First-principles data

AgBiS2 (R-3m) was studied in PBEsol, where its unit-cell parameter a equals 3.990 angstrom, its lattice parameter c equals 18.49 angstrom, its calculated density equals 7.446 g/cc, its average nearest-neighbour interatomic distance equals 2.745 angstrom and its mean nearest-neighbour (NN) distance of sulfur for a coordination number of 6 equals 2.772 angstrom. Experimentally, it has a = 4.07, c = 19.06 Å (β, matildite). Experimentally, AgBiS2 (phase not stated) has a density of 7.02 g/cm³ (300 K, X-ray density).
Within PBE, monoclinic Al2B4NP5 (No. 8) is found to have a V/N of 13 A^3/atom.